Task: estimate the SevenNet-0 (machine-learned potential) result for Al7P5Sb2 [R3m, rhombohedral].
Answer: ΔEf -0.46 eV/atom

Task: estimate the DFT (PBEsol) result for Ca2SrTe3 [C2/c, monoclinic].
Answer: mean atomic volume 32.9 Å^3/atom

Task: estimate the MS2 result for Li2SiTeO6 [R3].
Answer: average electron effective mass 0.62 m_e

Q: What does DFT (PBEsol) give for Fe2Mn6Pd [C2/m, monoclinic] (+0.8% biaxial strain in the (001) plane) (remark: not the ground state; doubtful)?
A: The mean atomic volume is 11.1 Å^3/atom.

Q: What does AM05 give for Cu2P2U [P-3m1, trigonal] (+2.25% biaxial strain in the (10-10) plane)?
A: The magnetization M is 0.40 μB per atom.

Q: What does MACE-MPA-0 (machine-learned potential) give for YNi3Si2 [P6/mmm]?
A: The shear modulus (VRH average) is 85.88 GPa, the E_Hill is 214.4 GPa, the single-crystal elastic constant C11 is 237.9 GPa, the single-crystal elastic constant C12 is 83.99 GPa, the single-crystal elastic constant C13 is 89.20 GPa and the single-crystal elastic constant C33 is 282.8 GPa.

Task: estimate the DFT-LDA result for GeSiC2 [R3m].
Answer: mean atomic volume 11.4 Å^3/atom

Q: What does r2SCAN meta-GGA give for Rb3KCa2Pb2 [Pm]?
A: The mean atomic volume is 52.1 Å^3/atom.

Task: estimate the LDA (VWN) result for phosphorus [I4/mmm, tetragonal] (remark: doubtful).
Answer: average electron speed at the Fermi level 12.46 10⁵ m/s

Task: estimate the MACE-MPA-0+D3(BJ) (machine-learned potential) result for Be2Pb2S3Se [R3m, rhombohedral] (remark: doubtful: it relaxed to a cell whose proportions differ from the given one's by over 8%).
Answer: single-crystal elastic constant C44 4.29 GPa and Poisson's ratio (Voigt–Reuss–Hill average) 0.348

Q: What does revTPSS give for CrSi6V2 [C222, orthorhombic]?
A: The calculated Eg is 0.00 eV.

Q: What does r2SCAN meta-GGA give for MnNbO3 [R-3c, rhombohedral] (spins alternating (0001) planes)?
A: The unit-cell parameter a is 5.388 Å, the lattice constant c is 13.82 Å, the density is 5.618 g/cm³ and the mean nearest-neighbour distance is 2.041 Å.

Task: estimate the PBEsol+D3 result for As4Sn3 [P-43m, cubic] (at 1 GPa).
Answer: directionally averaged hole effective mass (harmonic mean) 0.324 m_e

Q: What does HSE06+D3(BJ) give for C6H4N2Se [P21/c, monoclinic] (at 1.5 GPa) (remark: without LO-TO splitting)?
A: The highest phonon wavenumber at q = 0 (without LO–TO splitting) is 3248 1/cm.

Q: What does r2SCAN+SOC give for Cd3GaSr4 [Pmm2, orthorhombic]?
A: The density of electronic states g(E) within roughly 0.2 eV on either side of the Fermi level is 0.832 states/eV per atom.

Task: estimate the DFT (PBEsol) result for C6Cr3Ti2W [C2/m, monoclinic].
Answer: mean atomic volume 9.1 Å^3/atom

Task: estimate the GW (G₀W₀@r2SCAN) result for gallium trichloride [P21/c, monoclinic] (at 8 GPa).
Answer: calculated minimum vertical band gap 5.648 eV

Q: What does HSE06+D3 give for F2O6P2Ti [P-3, trigonal]?
A: The mean atomic volume is 13.1 Å^3/atom.

Task: estimate the PET-MAD-S 1.6 (machine-learned potential) result for Ag5Li3 [P4/mmm, tetragonal].
Answer: single-crystal elastic constant C44 28.40 GPa, Poisson's ratio (Voigt–Reuss–Hill average) 0.274, longitudinal wave velocity of the polycrystalline aggregate 3.174 km s⁻¹, polycrystalline transverse sound velocity 1.772 km s⁻¹ and θD from the mean sound velocity 225.4 K

Q: What does r2SCAN meta-GGA give for NbPt2SSe4Te [Cm, monoclinic]?
A: The density is 7.690 g/cm³, the mean nearest-neighbour distance is 2.502 Å, the unit-cell parameter a is 13.94 Å, the b is 3.626 Å, the lattice constant c is 8.533 Å and the β (conventional cell) is 106.2 degrees.

Q: What does rev-vdW-DF2 give for SnTaVS6 [P-31c]?
A: The ΔEf is -0.83 eV/atom.

Q: What does rev-vdW-DF2 give for VS2 [P-3m1] (on the lattice of SeS2)?
A: The mean nearest-neighbour distance is 2.440 Å and the average V-site bond length (6 nearest neighbors) is 2.440 Å.

Q: What does PET-OMAD-S (machine-learned potential) give for CdIn2SnAs3P [Cc]?
A: The shear modulus (VRH average) is 24.93 GPa, the E_Hill is 64.96 GPa, the highest zone-center phonon frequency of the computed cell is 309.5 1/cm, the ΔE relative to the Cm ordered structure (67% unlike pairs) is 9.957 meV per atom, the Poisson's ratio (Voigt–Reuss–Hill average) is 0.303 and the longitudinal wave velocity of the polycrystalline aggregate is 4.029 km s⁻¹.

Task: estimate the r2SCAN meta-GGA result for RhTi [P4/mmm, tetragonal].
Answer: density of electronic states g(E) within roughly 0.2 eV on either side of the Fermi level 1.188 states/eV per atom and average electron speed at the Fermi level 3.759 10⁵ m/s

Task: estimate the r2SCAN meta-GGA result for NiO6PtSr2 [P-3m1, trigonal].
Answer: average electron effective mass 1.23 m_e

Q: What does MACE-MPA-0 (machine-learned potential) give for CFe2RuZn [P4/mmm, tetragonal] (remark: without LO-TO splitting)?
A: The highest phonon wavenumber at q = 0 (without LO–TO splitting) is 542 1/cm.

Task: estimate the RPA@r2SCAN result for YSc2AlC [P4/mmm].
Answer: ΔEf -0.62 eV/atom

Q: What does r2SCAN meta-GGA give for Mn3O2Sb2Sr2 [I4/mmm, tetragonal] (spins ferromagnetic)?
A: The mean atomic volume is 20.2 Å^3/atom.

Q: What does HSE06+D3(BJ) give for AgC2N3 [Cmcm] (remark: doubtful)?
A: The directionally averaged hole effective mass (harmonic mean) is 1.096 m_e.

Task: estimate the r2SCAN meta-GGA result for Al4Cu2Rh [Cmmm, orthorhombic] (+2% biaxial strain in the (001) plane, other dimensions held).
Answer: density of electronic states g(E) within roughly 0.2 eV on either side of the Fermi level 0.232 states/eV per atom and average in-plane stress (tensile positive) 6.379 GPa

Task: estimate the HSE06 hybrid DFT result for TaTi2 [P63/mmc, hexagonal].
Answer: ΔEf 0.18 eV/atom

Task: estimate the r2SCAN meta-GGA result for ordered Ni2Ge0.5Si0.5 [P4/mmm, tetragonal].
Answer: ΔEf -0.28 eV/atom